Computed values

Crystal & Symmetry & Case & Functional & Remark & Result \\
\hline
CH3NH2* dissociation to CH3NH* + H* at the (111) surface of copper & - & - & rev-vdW-DF2 & not checked against measurements & reaction energy with each species adsorbed separately 0.62 eV \\
amorphous HfO2 surface with an OH density of 6.7 nm⁻² & - & inhibitor layer of aniline (bound by aniline + OH* → C6H6N* + H2O), in-plane cell area 1.19 nm² & HSE06-D3(BJ)//r2SCAN+rVV10 & r2SCAN+rVV10 missed its lab check on layers' densities and losses; one patch of a glass that a learned potential made; the full layer is unfavourable at 200 °C and 100 Pa & reaction energy per added molecule from 3.3 to 4.2 per nm² 0.54 eV; reaction energy per added molecule from 4.2 to 5 per nm² 1.22 eV \\
α-cristobalite SiO2(101) with single silanols (one OH per surface Si) at 4.9 per nm² & - & reaction O-AlMe(OiPr)* → O-AlHMe* + Me2C=O (β-hydride elimination; following O-H* + AlMe2(OiPr) → O-AlMe(OiPr)* + CH4; the grafted Al is bonded to one O and one OH of the surface), in-plane supercell area 1.63 nm² & rev-vdW-DF2//r2SCAN+rVV10 & not checked against measurements & net reaction energy to the desorbed, separated products 2.54 eV; energy of reaction to the separated products, best of the sites examined 2.38 eV; reaction energy, final state = products on the surface before desorption 1.77 eV; ΔE_des of the gaseous product 0.77 eV \\
tetragonal (P42/nmc) Hf0.5Zr0.5O2 with Ce on 12.5% of the cation sites & - & clamped to the polar phase's (111) plane at -2% biaxial strain, in its own lowest orientation, one quasi-random Hf14Zr14Ce4O64 cell & LDA & not checked against measurements & mean high-frequency relative permittivity 5.76 \\
third transition state in the aqueous cleavage of the Si-O bond of Si(NH2)2(OH)-OSiH3 (a cluster model of silicon oxynitride) by water (helped by H3PO4) & - & 3 further explicit waters, etchant at 1 mol/L, associative path; at this point: Si-O forms & ωB97M-V/SMD//B3LYP-D4 & - & Wiberg bond index (WBI) for the Si-O bond to the departing group 0.67; intrinsic atomic orbital (IAO) charge on the Si center 1.84 e; leaving-oxygen IAO charge -1.02 e; Si-O WBO (bond being formed) 0.07 \\
OH- and H-passivated Si(100)-2×1 (one of each per dimer, OH lining one side of the row and H the other) & - & C atom (in C11H24N3Zr; bonded to H, 2 C and Zr; one of 5 alike) of reacted ZrCp(NMe2)3 (turned into C11H24N3Zr (with H from the slab, on O)), 0.85 nm⁻² coverage & r2SCAN+rVV10 & other products may be lower & C-H bond distance 1.08 Å; bond length d(C-C) 1.41 Å; C-Zr bond distance 2.52 Å; height relative to the topmost heavy atom of the surface before adsorption 2.8 Å \\
Pt & Fm-3m & in shear on (001) along [100], other stresses relaxed & PBEsol & sensitive to the electronic smearing & τ_true(γ = 6.6%) 2.47 GPa; τ_true(γ = 7%) 2.39 GPa; τ_true(γ = 10.5%) 0.68 GPa \\
clean Co(0001) & - & surface Co atom (bonded to H and 9 Co; level with the adsorbate-free surface's top heavy atom; one of 3 alike) beside reacted SiH2I2 (split into SiH (on Co), H (on Co) and 2 × I (on Co)), 1.19 nm⁻² coverage & RPBE ΔSCF on r2SCAN+rVV10 geometries & its lab check passed, but had no case like this; other products may be lower; about the mean of a spin-split line & Co 2p3/2 binding energy shift relative to the substrate peak -0.16 eV \\
amorphous In-Ga-Zn oxide (In:Ga:Zn = 3:1:2) & - & In atom (neighbours O at 2.04, 2.10, 2.12 and 2.23 Å; H at 1.77 Å; nearest metal Zn at 2.99 Å; 1.77 Å from the defect) at an O vacancy holding one H (charge +1; as H on metal; the missing O was bonded to 4 In; nearest metals In at 2.0 Å, In at 2.3 Å, In at 2.4 Å, In at 2.4 Å and In at 3.4 Å) & r2SCAN ΔSCF & not checked against measurements; a learned potential made the glass; the structure isn't a minimum in HSE06; includes a lasting rearrangement of the glass; without the cell's charged background, about 0.2 eV higher per unit of positive charge & In 3d core-level shift (CLS) from the mean In binding energy in the pristine film 0.13 eV \\
a-InGaZnO4 (cooling rate 3 K/ps) & - & O atom (bonded to 1 In, 1 Ga and 1 Zn; 3.40 Å from the defect) at an O vacancy holding one H (charge +1; as H on metal; the missing O was bonded to 1 Ga and 2 Zn; nearest metals Ga at 1.5 Å, Zn at 2.0 Å, Zn at 2.6 Å, Ga at 2.9 Å and Ga at 2.9 Å) & LAK on r2SCAN geometries & such values missed their lab check; a learned potential made the glass; includes a lasting rearrangement of the glass & C_Q (e²qQ/h) of ¹⁷O -4.50 MHz \\
CH2NH* dissociation to CHNH* + H* at the (110) surface of molybdenum & - & - & rev-vdW-DF2 & this method missed its lab check & Ea from the adsorbed reactant 0.38 eV; saddle-point energy with respect to the gaseous reactant -2.29 eV \\
SiH4/NiSi(111) (Ni/Si termination, acac precoverage 1.9 × 10¹⁴ cm⁻²) & - & 1.54 nm² cell, acac: acetylacetonate & RPBE//rev-vdW-DF2 & the same calculation in rev-vdW-DF2 missed its lab check on clean surfaces & adsorption energy E_ads (negative = bound) 0.20 eV \\
CH2CHCH* dissociation to CHCHCH* + H* at the (111) surface of nickel & - & - & optB88-vdW//rev-vdW-DF2 & the same calculation in rev-vdW-DF2 missed its lab check & Ea from the adsorbed reactant 0.49 eV \\
Ta(NtBu)(NEt2)3 adsorbed on hydroxylated monoclinic ZrO2(-111), with 4.5 bridging OH per nm² & - & molecular adsorbate, areal density 0.56 nm⁻² & RPBE-D3//r2SCAN+rVV10 & not checked against measurements & adsorption energy (negative if bound) -1.53 eV \\
coincidence interface of Al(111) with Al-terminated α-Al2O3(0001) & - & 3:1 supercell match, relative rotation 30°, with the strain (2.8% and 2.8%) applied to Al2O3 & r²SCAN & an idealized interface & shortest Al-Al distance across the interface 2.62 Å; shortest Al–O interatomic distance across the interface 1.91 Å \\
amorphous In-Ga-Zn oxide (In:Ga:Zn = 3:1:1) & - & O atom (neighbours Ga at 1.83 Å (which has 4 O), Ga at 2.06 Å (5 O), In at 2.07 Å (5 O)), defect-free, quenched sample 3, 1 eV broadening, energy scale calibrated to ZnO's measured peak & LAK with a full core hole on r2SCAN geometries & not checked against measurements; a learned potential made the glass & O K-edge absorption cross section at the 1st of 3 peaks 0.78 Mb; O K-edge absorption cross section at the 2nd of 3 peaks 0.86 Mb; σ_peak (O K-edge XAS, peak 3 of 3) 0.36 Mb \\